First-principles data

MnCo4Al2Ga [Pmmm]; mBEEF (remark: doubtful); net moment: 0.6 μB/atom
SbP [C2/m, no. 12]; GGA-PBEsol; volume: 26 Å³/atom
InPS [C2/m, no. 12]; HSE06+D3(BJ); calculated band gap: 1.6 eV
ScAg3As2O8 [C2/m, no. 12], (100) in-plane biaxial strain of +0.8%; r2SCAN meta-GGA; volume: 14 Å³/atom
Sn4S3Te [Amm2]; PET-MAD-S 1.6 (machine-learned potential) (remark: doubtful: it relaxed to a cell whose proportions differ from the given one's by over 8%); lowest optical phonon at the zone centre (negative if imaginary): -86.98 cm⁻¹
Zr8W [I4/mmm, no. 139]; GGA-PBEsol; density: 7.954 g/cm³; mean distance to the nearest neighbour: 2.932 Å; lattice constant a: 10.68 Å; lattice constant c: 3.344 Å; mean distance from the Zr site to its first shell of neighbours: 3.174 Å
Fr2NiH4 [I4/mmm, no. 139], P = 1.5 GPa; r²SCAN+rVV10; volume: 21 Å³/atom
PbTe [P63/mmc, no. 194], input structure: wurtzite (B4); mTASK; calculated band gap: 2.0 eV; vs experimental value: PbTe (phase not stated): band gap 0.31 eV (298 K, direct, at L point)
C5N4 [R3c, no. 161]; HSE06+D3; onset of strong absorption (10 per μm): 7.919 eV; reflectance at 589 nm: 5.491 %; refractive index at 589 nm: 1.612; extinction coefficient at 589 nm: 0.000; refractive index at 193 nm: 1.891; extinction coefficient at 193 nm: 0.000
TiRu5Al4 [P4/mmm, no. 123]; AM05; density of states within about 0.2 eV of the Fermi level: 0.764 states/eV per atom
Li2MnSiSe4 [I-42m], +0.75% biaxial strain in the (001) plane; GGA-PBEsol; hole mass (harmonic mean over directions): 0.675 m_e; largest spin moment on one atom: 4.206 μB; energy relative to the unstrained cell: 0.455 meV/atom; mean in-plane stress, positive in tension: 0.453 GPa
CrZrN2 [C2/m], spins parallel; r2SCAN meta-GGA; volume: 11 Å³/atom
Ga2AlP3 [Cm], at 4 GPa; PBEsol+D3 (remark: doubtful); mean electron mass: 0.28 m_e
Ir2CoPdSi2 [P3m1]; GGA-PBEsol; calculated band gap: 0.0 eV
AsAt3 [R-3]; DFT-LDA; hole mass (harmonic mean over directions): 0.788 m_e
K2TlPO4 [Imm2], -0.75% biaxial strain in the (001) plane; GGA-PBEsol (remark: doubtful); hole mass (harmonic mean over directions): 1.260 m_e